DFT results

formula  system  theory  remark  thermochemical threshold at 0 K [eV]
gas-phase reaction e + GeH3(NCO) → GeH2(NCO) + H⁺ + 2e  -  B2GP-PLYP-D3(BJ)//ωB97X-D3(BJ)  not checked against measurements  17.04
reaction W(CO)2(NH3)(g) + e⁻ → W(CO)(NH3)⁺(g) + CO(g) + 2e⁻  -  ωB97M-V//ωB97X-D3(BJ)  not checked against measurements  7.71
gas-phase dissociative electron attachment e⁻ + PH(NHMe)2 → P(NHMe)2 + H⁻  -  r2SCAN-D4//ωB97X-D3(BJ)  not checked against measurements  2.45
gas-phase dissociative electron attachment e⁻ + dmae → CH2NMe2⁻ + HCHO  parent molecule: 2-dimethylaminoethoxyl radical  r2SCAN-D4//ωB97X-D3(BJ)  not checked against measurements  0.85
the gas-phase dissociative ionization e⁻ + FeF2(CO)4 → FeF2(CO)3 + CO⁺ + 2 e⁻  -  ωB97M-V//ωB97X-D3(BJ)  not checked against measurements; a ground state's spin is unsure  14.05
the gas-phase dissociative electron attachment e⁻ + SnI → Sn + I⁻  -  r2SCAN-D4//ωB97X-D3(BJ)  not checked against measurements; an atom's spin-orbit lowering may be too small  -0.15
gas-phase negative ion formation via e⁻ + WHCl4 → WHCl3⁻ + Cl  -  r2SCAN-D4//ωB97X-D3(BJ)  not checked against measurements  1.36
the gas-phase dissociative electron attachment e⁻ + MoF2Cl → MoF2⁻ + Cl  -  CCSD(T)//ωB97X-D3(BJ)  not checked against measurements; a ground state's spin is unsure  2.69